Within r²SCAN, TiNiAl$_{4}$ in F222 is found to have a cell volume per atom of 14.8 Å^3/atom.

CsCaBiBr$_{6}$ in P-31m was studied in PBEsol, where its formation energy per atom equals -1.52 eV atom⁻¹.

Pt$_{2}$CuAl in P2/m was studied in OFR2, where its calculated E$_{g}$ equals 0.00 eV.

Within PBEsol, IrCo8 in I4/mmm (at 4 GPa) is found to have a total magnetic moment per atom of 1.42 μB/atom.

V$_{2}$MoPb in Ama2 was studied in HSE06, where its average DOS within approximately ±0.2 eV of the Fermi level equals 0.236 states/eV per atom.

Cs$_{6}$TeSO$_{8}$F$_{2}$ in F-43m was studied in PBEsol, where its calculated E$_{g}$ (direct) equals 2.344 eV.

WGaP in C2 (+4.5% biaxial strain in (001), no Poisson relaxation) was studied in r²SCAN, where its calculated E$_{g}$ equals 0.00 eV.

Zr$_{4}$C in Pm-3m was studied in PET-OMat-S (machine-learned potential) (remark: without LO-TO splitting), where its maximum zone-center phonon frequency (no LO-TO splitting) equals 490 cm-1.

Within PET-OMat-S (machine-learned potential), TiRu2Pt in P4/mmm is found to have a formation energy per atom of -0.47 eV atom⁻¹.

IrRh$_{6}$Cd in P4/mmm was studied in r²SCAN (remark: doubtful: the average over energy may be far from the value at the Fermi level itself, and can even change the other way), where its average DOS within approximately ±0.2 eV of the Fermi level equals 0.982 states/eV per atom.

Fe$_{2}$PdPtTe$_{8}$ in C2/m was studied in LDA, where its calculated E$_{g}$ equals 0.00 eV.

Within PBEsol, MgPd$_{5}$Ag$_{2}$ in I4/mmm (remark: without LO-TO splitting) is found to have a maximum zone-center phonon frequency (no LO-TO splitting) of 269 cm-1.

ReTi$_{2}$S$_{2}$Se$_{4}$ in P3m1 was studied in r²SCAN+D3(BJ), where its formation energy per atom equals -0.88 eV atom⁻¹.

AgGaSe$_{2}$ in P4$_{2}$/m was studied in M06-SX, where its onset energy of strong light absorption (abs. coeff. 10/μm) equals 4.331 eV, its optical reflectance for 589 nm light equals 14.13 %, its real refractive index (589 nm) equals 2.204, its k at 589 nm equals 0.000, its real refractive index (193 nm) equals 2.412 and its k at 193 nm equals 1.386. As measured, AgGaSe2 (chalcopyrite, I-42d) has a refractive index of 2.57.

GeSb$_{4}$S$_{7}$ in P-3m1 (+0.75% (0001) biaxial strain) was studied in EV93, where its calculated E$_{g}$ (direct) equals 0.660 eV.

Within PBEsol, BaSiOSe$_{2}$ in P2$_{1}$2$_{1}$2$_{1}$ (lattice parameters set to SrSiOSe$_{2}$ values) is found to have a calculated E$_{g}$ of 2.69 eV.